Simulation summary

Calculations on the gas-phase reaction SiMe2(NMe2)2 + HF → SiMe2F(NMe2) + HNMe2 with PBE0-D3(BJ) yield a magnitude of the imaginary vibrational frequency at the first-order saddle point of 232 cm-1, a R$_{TS}$(F-H) for bond breaking of 1.393 angstrom, a R$_{TS}$(Si-N) for bond breaking of 1.906 angstrom, an internuclear distance of the partially formed N-H bond in the activated complex of 1.088 angstrom and an internuclear distance of the partially formed Si-F bond in the activated complex of 2.289 angstrom.